MnGaSi [P4/nmm, #129] was studied in DFT-r2SCAN, where its maximum local magnetic moment equals 2.39 μB, its spontaneous magnetization equals 0.62 T, its magnitude of the spin polarisation of the Fermi-level density of states equals 35 % and its FM stabilisation energy against the most favourable competing order equals 35 meV per magnetic atom. Within DFT-r2SCAN, the (011) face of monazite-type LaCrO₄ is found to have a specific surface energy of 0.51 J/m^2. Within DFT-r2SCAN, CoRh₂ [Immm, #71] is found to have a calculated VBM–CBM gap of 0.00 eV. Cs₃YF₆ [I4/mmm, #139] was studied in G0W0 from r2SCAN, where its calculated smallest vertical QP gap minus fundamental QP gap (G₀W₀ without e–h interaction) equals 0.04 eV. Within r2SCAN+rVV10 with the RPA's correction, neutral V_H in Sr(OH)₂·H₂O [Pmc2₁, #26] is found to have a hydrogen vacancy energy E_vac with the random-phase approximation (RPA) correction of 2.66 eV. Within DFT-r2SCAN, LuCo₃B₂ [P6/mmm, #191] is found to have a maximum local magnetic moment of 0.57 μB, a spontaneous magnetization of 0.05 T, a magnitude of the spin polarisation of the Fermi-level density of states of 5 % and a FM stabilisation energy against the most favourable competing order of -8.8 meV per magnetic atom. Within r2SCAN+rVV10, NaTlS₃ [Cmc2₁, #36] is found to have a volumetric mass density of 4.57 g/cm^3, an E_compound − E_competing phases of 31 meV/atom and a cohesive energy (E_coh) of 3.06 eV per atom. Zr₂Co₅AlB₂ [P4/mbm, #127] (double counting: fixed, bands: r2scan, kelvin: 600) was studied in r2SCAN+DMFT at 600 K with a fixed double counting, where its minimum of the magnetic-ion character at the VBM and at the CBM (DMFT, 0 if gapless or if the gap is set by a wide band) equals 0.00 %.